Calculated properties

## GaInMg₄N₈Sb₂ [Pm]
r²SCAN+D3(BJ) results
remark: doubtful: it includes the strain energy of another functional's geometry
energy of mixing from Mg2InSbN4 and Mg2GaSbN4 in the Pmn21 structure: 8.543 meV/atom